First-principles data

B at an interstitial site (B_i) in α-quartz silica (P3221) (charge +2, spin 1/2, about C1 symmetry, nucleus: O with 1 B at 1.54 Å and 2 Si at 1.71 to 1.76 Å, 1.54 Å from the atom with the most spin) was studied in r2SCAN on HSE06 geometries (remark: this charge is never the stable one), where its quadrupole coupling eQVzz/h of ¹⁷O equals 6.22 MHz and its net spin on the atom (in its Voronoi cell) equals 0.038 electrons.